Calculations on GaAl2BSb4 (space group R3m, no. 160) with r2SCAN meta-GGA yield a volume of 27 Å³/atom.